Compound & System & Method & Remark & Result \\
\hline
amorphous InGaZnO₄ bearing 6.9 OH groups per square nanometer & O atom (in C6H17N2OZr; bonded to H and Zr, and to Zn of the surface; accepting an H bond from O, donating an H bond to O) of the adsorbed product of the step O-Zr(NEtMe)3* + H2O → O-Zr(NEtMe)2(OH)* + HNEtMe (earlier: Zr(NEtMe)4 binds at O-H and loses NEtMe as HNEtMe), coverage 0.86 × 10¹⁴ cm⁻² & HSE06 ΔSCF on r2SCAN+rVV10 geometries & not checked against measurements; one small patch, and a learned potential made the glass; the surface is metastable, as it has a lower form; the product may have lower forms & core-level O 1s binding-energy shift (relative to O bonded to 2 H in gaseous H2O) -4.05 eV \\
α-cristobalite SiO2(101) with 4.9 single silanols per nm² & O atom (in C8H12HfNO2; bonded to C and Hf; accepting an H bond from O; one of 2 alike) of the adsorbed product of the step O-Hf(C5H5)(NMe2)2* + HCOOH → O-Hf(C5H5)(NMe2)(O2CH)* + HNMe2 (earlier: HfCp(NMe2)3 binds at O-H and loses NMe2 as HNMe2), coverage 0.61 per nm² & r2SCAN ΔSCF on r2SCAN+rVV10 geometries & not checked against measurements; the product may have lower forms & core-level O 1s binding-energy shift (relative to O bonded to C in gaseous HCOOH) -0.86 eV; initial-state part of the O 1s shift (relative to O bonded to C in gaseous HCOOH) 0.74 eV; final-state (screening) part of the O 1s shift (relative to O bonded to C in gaseous HCOOH) -1.60 eV \\